Simulation summary

- Sb$_3$GaSeS$_3$Te$_2$ in #8, two-dimensional (2D) nanosheet, N = 2 layers: r2SCAN+D4 (remark: doubtful) conduction band minimum below the vacuum level 5.55 eV